Computed values

DFT (r2SCAN) gives the point defect Mn<sub>Si</sub> in β-silicon nitride (charge -2, 5 unpaired electrons) a displacement of Mn from the lattice site of 0.08 Å.